{"formula": "α-Al2O3", "sg": "R-3c", "case": "Ir on Al's site, charge -3, spin 1/2, about C1 symmetry, nucleus: O with 4 Al at 1.84 to 2.02 Å, 2.76 Å from the atom with the most spin", "xc": "HSE", "remark": "this charge is never the stable one", "net p spin on the atom (in its PAW sphere) [electrons]": 0.043}